[ωB97M-V/SMD//B3LYP-D4] the aqueous cleavage of the Si-O bond of Si(OH)3-OH by HF2⁻, 1 further explicit water, etchant at 1 mol/L, associative path (remark: this method missed its lab check; the change with temperature is unreliable; with so few waters the separated reactants lie too high, so the etchant seems too reactive): Gibbs free energy barrier at 80 °C (largest rise from the reactants or any preceding minimum) = 44.6 kJ mol⁻¹, log10 of the pseudo-first-order Eyring rate constant per bond in s⁻¹ at 80 °C and 1 mol/L etchant = 6.3
[rev-vdW-DF2] MoF6(g) + 7/6 Si3H8(g) → MoSi2(s) + 3/2 SiF4(g) + 14/3 H2(g) (remark: this method missed its lab check, putting depositions too far uphill): ΔE_rxn (electronic) = -8.29 eV, reaction Gibbs energy at 200 °C with all gaseous species at partial pressures of 1 bar = -10.23 eV, reaction Gibbs energy at 300 °C with all gaseous species at partial pressures of 1 bar = -10.59 eV, reaction Gibbs energy at 400 °C with all gaseous species at partial pressures of 1 bar = -10.96 eV
[harmonic transition-state theory on optB88-vdW//rev-vdW-DF2] the reaction Al(CH2CHCH2)(N(CH3)2)2* → Al(N(CH3)2)2* + CH2CHCH2* on Al/Rh-terminated RhAl(110) (remark: the same calculation in rev-vdW-DF2 missed its lab check on barriers): log10 of the forward rate coefficient in s⁻¹ at 200 °C = 5.2, log10 of the forward rate coefficient in s⁻¹ at 300 °C = 6.7, log10 of the forward rate coefficient in s⁻¹ at 400 °C = 7.7, log10 of the backward rate constant in site⁻¹ s⁻¹ at 300 °C and unit coverages = 3.6, reactive sticking coefficient at 300 °C (log10) = 0.0
[HISS] near-interface H_i at the GaN(0001)/Al2O3 interface, z = 5.1 Å into the GaN from interface 2, GaN N face (000-1) against Al2O3, coordination 1 N (q = +1) and 3 Ga (q = -1) (remark: one site in one model; one charge is only metastable; the same calculation in HSE06 missed its lab check): trap energy ET − EV for the +1/0 transition, with respect to the GaN valence band = 4.62 eV